* gaseous PCl2Br, name: bromodichlorophosphine: G0W0@ωB97X-D3(BJ)//ωB97X-D3(BJ) (remark: not checked against measurements) binding energy of occupied level 9 counted down from the HOMO, degenerate levels counted once 24.9 eV, binding energy of occupied level 10 counted down from the HOMO, degenerate levels counted once 25.7 eV, binding energy of occupied level 11 counted down from the HOMO, degenerate levels counted once 27.2 eV
* gaseous GeCl(OH)3, name: chlorotrihydroxygermane: G0W0@ωB97X-D3(BJ)//ωB97X-D3(BJ) (remark: not checked against measurements) binding energy of occupied level 9 counted down from the HOMO, degenerate levels counted once 25.4 eV, binding energy of occupied level 10 counted down from the HOMO, degenerate levels counted once 31.5 eV, binding energy of occupied level 11 counted down from the HOMO, degenerate levels counted once 32.2 eV